Simulation summary

HSE06 on r2SCAN geometries predicts that an In atom (bonded to 5 O; 3.27 Å from the defect) at an O vacancy (charge 0; the missing O was bonded to 2 In and 2 Ga; nearest metals Ga at 1.7 Å, In at 1.8 Å, In at 2.4 Å, Ga at 2.5 Å and In at 3.3 Å) in amorphous InGaZnO4 of low density (5.53 g/cm³) (remark: such values missed their lab check, which had only other elements; a learned potential made the glass; the sign means little, as η is near 1) has a C_Q(¹¹⁵In) of 156 MHz.